ωB97M-V//ωB97X-D3(BJ) predicts that the gas-phase ion-pair formation e⁻ + Ni(dmap) → Ni⁻ + dmap⁺ (rearranged) + e⁻ (dmap: 1-dimethylamino-2-propoxo) (remark: not checked against measurements; the double hybrid and the other functionals disagree) has a thermochemical threshold at 0 K of 7.46 eV.
G0W0 from r²SCAN + r²SCAN relaxation energies predicts that an Ag-on-La substitution (Ag_La) in hexagonal lanthanum oxide (remark: less sure for a partly filled d or f shell; r2SCAN misplaces the host's 4f levels; the host's gap may be too narrow; not converged with the cell's size; not checked against measurements) has a (0/2−) defect level above the top of the valence band of 1.56 eV.
DFT-HSE06 gives a Fe-on-Hf substitution (Fe_Hf) in monoclinic hafnium oxide in P2₁/c (charge -2, spin 2, about C1 symmetry, nucleus: O with 2 Hf at 1.98 to 2.05 Å and 1 Fe at 2.09 Å, 2.09 Å from the atom with the most spin) a ¹⁷O isotropic hyperfine coupling constant of -10.0 MHz, a ¹⁷O dipolar hyperfine coupling T (A∥ = a_iso + 2T) of -1.50 MHz, an electric quadrupole interaction constant eQV_zz/h of O-17 of -0.93 MHz, a quadrupole asymmetry parameter of 0.70, an integrated spin magnetization in the atom's Voronoi volume of 0.038 electrons and a s-orbital spin population in the atom's PAW sphere of 0.004 electrons.
r²SCAN+rVV10 predicts that RuO4 adsorbed on β-Si3N4(0001) with 6.0 OH and 6.0 NH per nm² (1.50 nm² cell) (remark: not checked against measurements; the slab has a lower form) has an E_ads of the molecule (negative = bound) of -0.49 eV.
rev-vdW-DF2//r²SCAN+rVV10 gives the etch step (*O)2Si(CH3)2 + HF(g) + H2O(g) → (*O)SiF(CH3)2 + *OH + H2O(g) (HF breaking the Si-O back bond, with H2O as the proton's relay) on amorphous SiO₂ with a surface Si-CH₃ density of 4.1 nm⁻² (reacting Si: initial d(Si-O) = 1.64, 1.65 Å, d(Si-C) = 1.84, 1.85 Å, 1.65 Å bond broken, 1.45 nm² supercell) (remark: not checked against measurements; a better way to the gas may need less; may include the release of crowding strain; one patch of a glass that a learned potential made; one site of one small amorphous model) an E_des of the gaseous product of 0.14 eV.
HSE06 ΔSCF on r²SCAN+rVV10 geometries gives a surface O atom (bonded to H and 2 Al, and to Hf of the adsorbate; donating an H bond to O; level with the adsorbate-free surface's top heavy atom) beside the adsorbed product of the step O-Hf(NEtMe)3* + H2O → O-Hf(NEtMe)2(OH)* + HNEtMe (earlier: Hf(NEtMe)4 binds at O-H and loses NEtMe as HNEtMe) on hydroxylated α-Al2O3(0001), with 15.3 bridging OH per nm² (coverage 0.73 per nm²) (remark: its lab check passed, but had no case like this; the product may have lower forms) an O 1s BE (vs. E_vac of the adsorbate-free surface, one-point calibration to experiment) of 535.93 eV and a ΔE_B(O 1s) relative to the substrate line of 1.77 eV.
transition-state theory on rev-vdW-DF2//r²SCAN+rVV10 predicts that AlCl3 adsorbed on a full inhibitor layer of aniline (bound by aniline → C6H6N* + ½ H2; 1.9 per nm²), less one molecule per cell, on bare Ru(0001) (1.57 nm² cell) (remark: not checked against measurements; with estimated vibrations) has an activation energy of non-dissociative desorption at 250 °C (Arrhenius) of 2.41 eV, a decadic logarithm of the molecular desorption rate constant in s⁻¹ at 150 °C of -11.7, a decadic logarithm of the molecular desorption rate constant in s⁻¹ at 250 °C of -6.2 and a decadic logarithm of the molecular desorption rate constant in s⁻¹ at 350 °C of -2.5.
r²SCAN-D4//ωB97X-D3(BJ) gives the gas-phase ion-pair formation e⁻ + Si(O)HMe → SiHMe⁺ + O⁻ + e⁻ (remark: not checked against measurements) a thermochemical threshold at 0 K of 13.22 eV.
r²SCAN on HSE06 geometries gives a Pt-on-Zn substitution (Pt_Zn) in wurtzite zinc oxide in P6₃mc (charge +2, spin 1, about C3v symmetry, nucleus: Pt with 5 O at 2.00 to 2.03 Å, part of the defect and with the most spin) (remark: the ground state is unsure) an integrated spin magnetization in the atom's Voronoi volume of 1.005 electrons.
DFT-r2SCAN gives AlN in P63mc (wurtzite structure, under a constant hydrostatic pressure of 8 GPa, in tension along [2-1-10], other stresses relaxed, stress and strain counted from the hydrostatic state) (remark: not checked against measurements) a tensile σ_ideal (first true-stress peak) of 32.6 GPa and an engineering strain corresponding to the ideal tensile strength of 14.4 %.
DFT-HSE06 gives Hf on W's site beside an adatom of H in free-standing monolayer 2H-WSe2 (remark: the same atoms are lower as another defect; such values missed their lab check) a (0/−) defect level above the top of the valence band of 0.67 eV, a (0/−) defect level below the bottom of the conduction band of 1.41 eV and an ε(0/-1) vs. vacuum of -4.81 eV.
LAK on r²SCAN geometries predicts that an O atom (bonded to 2 Ga and 1 Zn; 3.57 Å from the defect) at interstitial H (charge -1; as a hydroxyl; nearest metals Ga at 2.4 Å, Ga at 2.4 Å, Ga at 2.4 Å, Ga at 2.5 Å and Ga at 2.8 Å) in amorphous In-Ga-Zn-O (In:Ga:Zn = 1:4:1) (remark: such values missed their lab check; a learned potential made the glass; it may ionize in a larger cell; metals trap two of the electrons, and in HSE06 such forms are almost never as stable as charge +1) has a ¹⁷O C_Q of 4.49 MHz.
PBEsol ΔSCF on r²SCAN+rVV10 geometries predicts that a C atom (in C2H5O2; bonded to 3 H and C) of reacted acetic acid (turned into C2H5O2 (with H from the slab, on Si)) on Si(110) surface with each outermost Si atom capped by one H atom (adsorbed at a surface density of 0.80 × 10¹⁴ per cm²) (remark: not checked against measurements; other products may be lower) has a C 1s core-level shift with respect to C bound to 3 H and another C in gaseous AcOH of -1.79 eV.
HSE06-D3(BJ)//r²SCAN+rVV10 predicts that the ligand transfer F* + HCl → Cl* + HF, which hands Cl to the added Zr atom (originally bonded to 6 F) on β-ZrF₄(100) plus one ZrF₄ formula unit (lateral cell area of 1.54 nm²) (remark: r2SCAN+rVV10 missed its lab check on barriers; the saddle may be that of another motion) has an E_a from the adsorbed state of 0.14 eV, a transition-state energy relative to the separated reactants of -0.40 eV, an activation energy of the reverse reaction, measured from the adsorbed products of 0.29 eV and an overall energy barrier, desorption included (largest energy rise from any state to any later state) of 1.00 eV.
r²SCAN+rVV10 predicts that monolayer GeSe in the SnS structure (at -2% biaxial strain, in a form with the polar displacement turned along the zigzag axis, on the polar form's lattice) (remark: not checked against measurements; the gap closes away from the polar form, so it's sensitive to the k-mesh) has a total energy minus that of the polar form of 449.90 meV per 4-atom cell.
ωB97M-V//ωB97X-D3(BJ) predicts that the gas-phase ion-pair formation e⁻ + SnMe(SiH3) → Sn(SiH3)⁺ + CH3⁻ + e⁻ (remark: not checked against measurements) has a thermochemical threshold at 0 K of 9.34 eV.
DFT-HSE06 gives a Pt interstitial defect (Ptᵢ) in 4H-silicon carbide (in the energetically most favorable arrangement on its migration route) (remark: a rival form or path lies close; not checked against measurements) a defect relaxation volume in charge state +2 at E_F = E_VBM of 22.9 Å3 and a defect relaxation volume in charge state +2 at E_F = E_CBM of 23.7 Å3.
LAK on r²SCAN geometries gives an H atom (neighbours Zn at 1.67 Å (which has 4 O), Zn at 1.74 Å (3 O); nearest O at 2.39 and 2.40 Å) with the most spin in its sphere at interstitial H (charge 0; as H on metal; nearest metals Zn at 1.7 Å, Zn at 1.7 Å, Zn at 2.4 Å, Zn at 2.5 Å and Zn at 2.9 Å) in In-Zn-O in the amorphous phase (In:Zn at. ratio 1:5) (remark: a learned potential made the glass; the structure isn't a minimum in HSE06; this form is never the stable one in HSE06) a ¹H isotropic hyperfine parameter a of 618 MHz, a ¹H A-tensor principal value (smallest by absolute value) of 617 MHz, a principal ¹H hyperfine coupling constant of intermediate magnitude of 618 MHz and a largest-magnitude principal value of the ¹H hyperfine tensor of 619 MHz.
a collision-limit estimate on r²SCAN-D4//PBE0-D3(BJ) gives the gas-phase reaction GaMe2(CH2tBu) → GaMe2 + CH2tBu (remark: not checked against measurements) an upper-bound log10 k(p→∞) at 200 °C, with k in s⁻¹ of -11.0, an upper-bound log10 k(p→∞) at 300 °C, with k in s⁻¹ of -5.7 and an upper-bound log10 k(p→∞) at 400 °C, with k in s⁻¹ of -1.9.
r²SCAN+rVV10 gives the polar Pca2₁ phase of ZrO₂ with 3.12 cat.% Ca and compensating vacancies on 1.56% of O sites (epitaxially strained to the (001) plane of the polar phase at +3% biaxial strain, in its own lowest-energy orientation, single Zr₃₁CaO₆₃ SQS) (remark: not checked against measurements) a shortest cell edge in the pseudocubic setting of 4.976 Å, an intermediate pseudocubic lattice parameter of 5.217 Å and a longest pseudocubic lattice parameter of 5.431 Å.
ωB97M-V//ωB97X-D3(BJ) predicts that gaseous AsBr (name: arsenic monobromide) has a cation relaxation energy (E_relaxed − E_neutral geometry) of -0.13 eV and an energy of the relaxed anion relative to the anion at the neutral geometry of -0.13 eV.
r²SCAN+rVV10 gives tetragonal P42/nmc Hf₀.₅Zr₀.₅O₂ with Ge substituting 6.25% of the cations (epitaxially strained to the (111) plane of the polar phase at -1% biaxial strain, in its own lowest-energy orientation, single Hf₁₅Zr₁₅Ge₂O₆₄ SQS) (remark: this method missed its lab check; the tetragonal cell is distorted, and is tetragonal only on average) a relative energy (polar Pca2_1 film = 0) of -11.3 meV per formula unit.
DFT-r2SCAN predicts that cation-deficient wurtzite AlN with 2.08% of cation sites vacant to compensate O on 6.25% of anion sites (no external stress, supercell composition Al₄₇N₄₅O₃, one polar domain) (remark: not checked against measurements) has an elastic tensor component C11 of 389 GPa, an elastic tensor component C12 of 132 GPa, an elastic tensor component C13 of 103 GPa, an elastic tensor component C33 of 365 GPa and an elastic tensor component C44 of 118 GPa.
harmonic transition-state theory on RPBE//rev-vdW-DF2 predicts that the reaction Mo(CH2CHCH2)Cp(CO)2* + H* → Mo(CH2CHCH2)(CO)2* + CpH* on Mo(110) (remark: only an estimate, as no saddle converged) has a log10(k_f/s⁻¹) at 200 °C, per site at unit coverages of -16.6, a log10(k_f/s⁻¹) at 300 °C, per site at unit coverages of -11.2, a log10(k_f/s⁻¹) at 400 °C, per site at unit coverages of -7.4 and a log10 of the reverse rate coefficient in s⁻¹ per surface site at 300 °C, for unit coverages of the reacting species of -9.0.